Calculations on the (100) surface of cotunnite (PbCl2) (Pnma) (11.3 Å film) with WC (remark: doubtful: it includes the strain energy of another functional's geometry) yield a specific surface energy of 0.54 J/m². With DFT-PBEsol, we obtain for ordered InP0.2As0.8 (Cm) a formation energy from the elements of -0.19 eV atom⁻¹. With DFT-PBEsol, we obtain for Sc2GaN3 (I4/mmm) a calculated min. direct gap of 0.396 eV. With AM05, we obtain for a neutral As vacancy (site 5 of 5) in InAl5PAs5 (Cm) (36-atom cell) (remark: doubtful: the moment doesn't fit the electron count, so bands are partly filled on this k-mesh) a total magnetic moment per cell of 0.850 Bohr magnetons and a highest spin moment of any atom of 0.060 Bohr magnetons. Calculations on a (0 1 0)-oriented surface of barium disulfide (C2/c) (4.8 Å thick layer) with DFT-PBE yield an ionization potential (IP) of 5.21 eV. Calculations on LaTiSi2 (Pmc2_1) with DFT-PBE yield a length of lattice vector a of 3.731 Å, a lattice constant b of 6.298 Å and a lattice parameter c of 7.234 Å. Calculations on the (111) surface of NbCd3 (Pm-3m) (12.2 Å film) with PET-OMat-S (machine-learned potential) yield a specific surface energy of 1.25 J/m². With PBE+D3, we obtain for a (11-20)-oriented surface of ordered HgS0.5Te0.5 (R3m) (8.7 Å thick layer) an ionization potential (IP) of 5.06 eV.